DFT results

Compound & Case & Method & Shortest centre–ligand Co–Cl bond distance [Å] & Center-to-ligand d_max(Co–Cl) [Å] & d(Co–N) [Å] & Cl-Co-Cl bond angle [degrees] & min ∠Cl-Co-N [degrees] & Maximum Cl-Co-N angle [degrees] \\
\hline
gaseous CoCl2(NMe3)⁻ & triplet, anion of: dichloro(trimethylamine)cobalt & ωB97X-D3(BJ) & 2.241 & 2.263 & 2.364 & 163 & 95 & 102 \\